DFT results

crystal, symmetry, method, lowest optical phonon at the zone centre (negative if imaginary) [cm⁻¹]
Mg2ScIn3, Cmmm, MACE-MPA-0 (machine-learned potential), 76.20
Al4Ir7CoMn4, "P-43m, #215", SevenNet-0 (machine-learned potential), 48.42
ScNaSSe, "R3m, #160", SevenNet-0 (machine-learned potential), 112.6
SrRuO3 (monostrontium ruthenate), "P21/m, #11", DFT-LDA, 115.7
LiBiO2, P21/m, MACE-MPA-0+D3(BJ) (machine-learned potential), 60.81
Sr2CuO2I, R-3m, SevenNet-l3i5 (machine-learned potential), 54.51
Mg2HfGa, P4/mmm, MACE-MPA-0 (machine-learned potential), 118.7
Ni4TiHfSi4, "Cmmm, #65", MACE-MPA-0 (machine-learned potential), 94.53
Cu3CeB2, "P6/mmm, #191", PET-OMat-S (machine-learned potential), 125.7
MoZrSi, "P-62m, #189", GGA-PBEsol, 119.7
Al6Ir5Pt, "Cmmm, #65", PET-OMat-S (machine-learned potential), 79.29
Cu3Se2, "Cmcm, #63", PET-OMat-S (machine-learned potential), -89.65